When HfSn2S6 in P-3m1 (on the lattice of HfSn2Se6) is calculated with HSE06+D3(BJ), the calculated bandgap energy is 2.06 eV. When rhombohedral La<sub>5</sub>C in R-3m, rhombohedral is calculated with optPBE-vdW, the calculated bandgap energy is 0.00 eV. We ran HSE12s on TaSeS in P2/m (on the lattice of PtSeS) and found that its calculated bandgap energy is 0.00 eV. Measurements on unstrained TaSeS (1T, P-3m1) find a band gap of 0 eV (a metal, no gap). We ran DFT-r2SCAN on YScGe2O7 in C2 (-0.8% biaxial strain in the (001) plane) and found that its calculated bandgap energy is 4.86 eV.